First-principles data

According to HSE06, the (0001) surface of V3C2 [R-3c] (4.6 Å film) has an electron work function of 5.39 eV.
According to LDA, a (110)-oriented slab of ZrPd2In (roughly 7 Å in thickness, outermost In sites occupied by Pb) (remark: doubtful) has an electronic DOS in a window of about ±0.2 eV centered on the Fermi energy of 0.585 states/eV per atom.
According to HSE06, a (100)-oriented orthorhombic Hg3Zn2Te5 surface [No. 44] (film thickness 8.9 Å) has a computed E_gap of 1.68 eV.
According to PBEsol, a (110)-oriented tetragonal AuO surface [No. 88] (film thickness 4.8 Å) has a surface energy σ of 0.82 J/m^2.
At the HSE06 level, orthorhombic Cu4ZnCdAl2Te8 [No. 38] (remark: doubtful: it includes the strain energy of another functional's geometry) shows an enthalpy of formation of -0.40 eV atom⁻¹.
When La2O3 (P-3m1) is measured, the electron affinity is 1.9 eV. At the r²SCAN+D4 level, the (0001) surface of La2O3 [R-3c] (5.1 Å film) shows an electron affinity of 0.69 eV.
At the r²SCAN level, a (001)-oriented tetragonal CaNi4Si2 surface [No. 136] (film thickness 3.6 Å) shows a surface energy σ of 1.83 J/m^2.
According to r²SCAN-L, a Sb-on-Sn substitution (site 1 of 4) in tetragonal SrY2Sn9 [No. 123] (1 out of 18) has an electronic DOS in a window of about ±0.4 eV centered on the Fermi energy of 0.510 states/eV per atom.